Computed values

Crystal & Theory & Result \\
\hline
P-gold(I) bromide & r2SCAN+rVV10 & bulk modulus K 21 GPa \\
L12 trinickel aluminide & DFT-PBE & atomic volume 11.3 A^3/atom \\